Computed values

Pb₂SSe [R3̄m], Pb_Se⁰ center, 28-atom cell, from the pure elements; LDA; formation energy: 2.6 eV
1T-PdTe₂, V_Te⁰ center, 27-atom cell, Te-rich; PBEsol; formation energy: 1.7 eV
Ga₂AlAs₃ [Imm2], V_Ga⁰ center, 30-atom cell, from the pure elements; revTPSS (remark: doubtful: it includes the strain energy of another functional's geometry); formation energy: 3.7 eV
BaMg₂Bi₂ [P3̄m1], Fᵢ⁰ center, under +1.5% of biaxial strain in the (0001) plane, 30-atom cell, from the pure elements; PBE+D3 (remark: doubtful: it includes the strain energy of another functional's geometry); formation energy: -3.9 eV